Calculated properties

formula, space group, case, method, "difference between the highest and lowest coefficients of linear thermal expansion along the lattice axes over 300–1200 K, from molecular dynamics with a universal machine-learning interatomic potential [10⁻⁶/K]"
NiCu₂O₃, #12, temperature: 1200, PET-OMat, 14.0